Simulation summary

| compound | space group | method | enthalpy of formation [eV/atom] |
|---|---|---|---|
| ordered HgSe0.5S0.25Te0.25 | #6 | LDA | -0.18 |
| Sc5Co4Pt | P4/mmm | PET-OMat-S (machine-learned potential) | -0.53 |